{"compound": "bare Cu(111)", "system": "surface Cu atom (bonded to H and 9 Cu; level with the adsorbate-free surface's top heavy atom; one of 2 alike) beside the adsorbed product of the step OH* → O* + H* (earlier: OH is adsorbed alone), coverage 1.14 per nm²", "method": "RPBE ΔSCF on r²SCAN+rVV10 geometries", "remark": "the product may have lower forms", "E_B(Cu 2p3/2) (E_F = 0, calibrated to one experimental line) [eV]": 932.73, "XPS chemical shift of Cu 2p3/2 from the substrate component [eV]": -0.08}
{"compound": "hydrolysis of the B-O bond in B(OH)2-OSi(OH)3 (a borosilicate glass cluster model) by water in aqueous solution", "system": "4 additional explicit water molecules, pure water, associative mechanism", "method": "ωB97M-V/C-PCM//B3LYP-D4", "remark": "this method missed its lab check; in ωB97M-V/SMD it lies below a neighboring minimum, so is no barrier from that side", "free energy of the hydrogen-transfer transition state TS2 with respect to the isolated reactants at 25 °C [kJ/mol]": 47.6}
{"compound": "TiSi2", "space_group": "Cmcm", "system": "solute Ga atoms, element-rich limits at μ_i = μ_i(pure element) or where a vacancy formation energy reaches zero, other compounds neglected", "method": "optB86b-vdW on r²SCAN geometries", "remark": "not checked against measurements", "Ti-rich equilibrium activation enthalpy of interstitial diffusion, with its most stable site as the zero of energy [eV]": 6.13, "Si-rich equilibrium activation enthalpy of interstitial diffusion, with its most stable site as the zero of energy [eV]": 5.28}
{"compound": "α-quartz SiO2", "system": "C-Ga pair (C_Si–Ga_Si), energetically preferred configuration in each charge state", "method": "HSE06 hybrid DFT", "remark": "the supercell may bias an open shell's anisotropy; its two charges lie on unlike sites or axes; not checked against measurements", "ε(0/-1) − E_VBM at ΔV/V = -1.5% (hydrostatic) [eV]": 2.194, "ε(0/-1) − E_VBM at ΔV/V = +1.5% (hydrostatic) [eV]": 2.311, "thermodynamic transition level ε(0/-1) relative to the valence band maximum under -2% biaxial strain in the (001) plane [eV]": 2.149, "thermodynamic transition level ε(0/-1) relative to the valence band maximum under +2% biaxial strain in the (001) plane [eV]": 2.351, "(0/-1) charge transition level above the VBM at -1% strain under uniaxial stress along [100], most favorable defect orientation [eV]": 2.268, "(0/-1) charge transition level above the VBM at +1% strain under uniaxial stress along [100], most favorable defect orientation [eV]": 2.275}
{"compound": "Al replacing one P atom in isolated phosphorene", "method": "HSE06 hybrid DFT", "stable charge state at midgap Fermi level [e]": 0.00, "only thermodynamically stable charge state [e]": 0.00}
{"compound": "CaF2", "space_group": "Fm-3m", "system": "La on Ca's site, net spin 1 μB at charge 0 and 0 μB at charge -1, in a metastable form at charge -1", "method": "r2SCAN meta-GGA", "remark": "one charge would lose its carrier to a band; such barriers missed their lab check, and real ones can be far lower", "ΔE_b for electron capture, q = 0 (classical, from potential energy curves along the configuration coordinate) [eV]": 0.42}
{"compound": "beta-Si3N4", "space_group": "P63/m", "system": "Mg on Si's site next to P on Si's site, charge +1, spin 1, about C1 symmetry, nucleus: Si with 4 N at 1.72 to 1.74 Å, 3.54 Å from the atom with the most spin", "method": "DD-PBE0 on HSE06 geometries", "remark": "the isotropic part lacks core polarization", "isotropic hyperfine constant a(²⁹Si) [MHz]": 15.8, "anisotropic part b of the silicon-29 hyperfine interaction (where A∥ = a + 2b) [MHz]": 0.15}
{"compound": "monoclinic ZrO2", "system": "Al-N pair (Al_Zr–N_O), charge +3, at a 3-fold site of O, C1 symmetry, local vibrational mode: the highest of 2, mainly a stretch of O-N", "method": "PBEsol at r²SCAN's lattice", "remark": "its lab check passed, but had no case like this", "harmonic frequency calculated in the 72-atom host supercell with one k-point [cm⁻¹]": 1231}
{"compound": "SiC", "space_group": "F-43m", "system": "Ti substituting for Si at the C core of a 90° Shockley partial, Burgers vector 1/6⟨112⟩, line along ⟨110⟩, glide plane (111), core structure: glide set, with the double-period reconstruction, one defect per 12.3 Å of line", "method": "HSE06 on r²SCAN geometries", "remark": "not checked against measurements", "ground-state charge of the core-segregated defect with E_F at the middle of the band gap [e]": 0.00, "ground-state charge of the defect in bulk material away from the dislocation, E_F at the middle of the band gap [e]": 0.00}
{"compound": "gaseous MoO(OH)BrCl2", "method": "ωB97X-D3(BJ)", "μ [D]": 2.20}
{"compound": "amorphous InGaZnO4", "system": "In atom (bonded to 6 O; 3.58 Å from the defect) at an O vacancy with one H 2.1 Å away (charge -1; as H on metal; the missing O was bonded to 1 Ga and 2 Zn; the metals nearest to the vacant site are Zn at 1.4 Å, Ga at 1.6 Å, Zn at 2.8 Å, Zn at 3.4 Å and Zn at 3.6 Å)", "method": "r2SCAN meta-GGA", "remark": "such values missed their lab check, which had only other elements; a learned potential made the glass; metals trap two of the electrons, and in HSE06 such forms are almost never as stable as charge +1", "C_Q (e²qQ/h) of ¹¹⁵In [MHz]": 188, "EFG tensor asymmetry": 0.75}
{"compound": "amorphous In-Ga-Zn oxide (In:Ga:Zn = 2:3:1)", "system": "Zn atom (bonded to 4 O at 1.95 to 1.99 Å), defect-free, quenched sample 5", "method": "r²SCAN with semicore states", "remark": "such values missed their lab check; a learned potential made the glass", "nuclear quadrupole coupling constant C_Q of ⁶⁷Zn [MHz]": 21.4}